Simulation summary

- orthorhombic CeMo4O13 (Cmm2, orthorhombic): DFT-r2SCAN volume per atom 12.7 Å³ per atom
- rhombohedral As2Cu3K3 (R-3m, rhombohedral): DFT-HSE06 volume per atom 25.3 Å³ per atom